Calculated properties

| compound | symmetry | case | method | remark | heat of formation [eV atom⁻¹] |
|---|---|---|---|---|---|
| MgBeZn4S6 | Cm | - | r²SCAN | - | -1.11 |
| LiNbTe2 | P63/mmc | - | PET-MAD-S 1.6 (machine-learned potential) | - | -0.80 |
| Ni5GaP | P4/mmm | - | r2SCAN+rVV10 | - | -0.46 |
| CoPd2 | No. 12 | FM spin arrangement | HSE06 | doubtful: it includes the strain energy of another functional's geometry | -0.27 |
| Cs2N3I | No. 127 | - | HSE06 | doubtful: it includes the strain energy of another functional's geometry | -0.65 |
| CuIn4ScO8 | No. 216 | - | HSE06 | doubtful: it includes the strain energy of another functional's geometry | -1.79 |
| NbRh2Zn | No. 139 | - | r2SCAN-L | - | -0.54 |
| Mo2As2P | No. 8 | - | r²SCAN | - | -0.37 |
| wolframite-type GaTaO4 | No. 13 | - | PBEsol | - | -2.50 |
| MoRuFe2 | No. 123 | - | revTPSS | not the ground state; doubtful | 0.11 |
| Ti3VC2N2 | No. 166 | - | PBEsol | - | -1.36 |
| Sr3Ag2Zn2Sb4 | No. 164 | - | LDA | doubtful: it includes the strain energy of another functional's geometry | -0.63 |
| AlGeS3 | P-31m | - | PET-OMAD-S+D3(BJ) (machine-learned potential) | - | -0.79 |
| WMo2S2Se4 | No. 8 | - | rev-vdW-DF2 | - | -0.76 |
| MnPtNi2 | No. 123 | - | LDA | - | -0.14 |
| CaGe4O4 | I41/amd | - | r²SCAN | doubtful: two programs disagree under PBEsol | -0.81 |
| BaYPb | No. 139 | - | GAM | - | -0.18 |
| ZrNbGaC | P3m1 | - | MACE-MPA-0 (machine-learned potential) | - | -0.66 |
| SiSe | No. 186 | - | r2SCAN+rVV10 | - | 0.32 |
| BiTaSe4 | C2/m | - | BEEF-vdW | doubtful: it includes the strain energy of another functional's geometry | -0.48 |
| Sr4Mg4SnSb3 | No. 6 | - | PET-OMAD-S (machine-learned potential) | - | -0.67 |
| TiV2N | No. 129 | - | OFR2 | - | -1.02 |
| IrNi3Cu4 | No. 35 | - | r2SCAN+rVV10 | - | 0.08 |
| CaY2TiP4 | No. 10 | - | MACE-MPA-0 (machine-learned potential) | - | -1.27 |